Simulation summary

crystal & symmetry & case & lab value & theory & result \\
\hline
tetragonal zinc gallium telluride & P$\bar{4}$2m, tetragonal & - & - & AM05 & lowest optical phonon frequency at Γ (imaginary shown as negative) 52.82 cm-1 \\
CsSnTlCl6 & P312 & - & - & mTASK & calculated bandgap 2.01 eV \\
orthorhombic silicon diselenide & Ibam, orthorhombic & pressurized to 8 GPa & SiSe2 (phase not stated) at ambient pressure: band gap 2.4 eV & revPBE0 & calculated bandgap 2.68 eV \\
monoclinic Zn$_2$CdC$_3$N$_6$ & C2/m, monoclinic & - & - & DFT (r2SCAN) & calculated bandgap 2.64 eV \\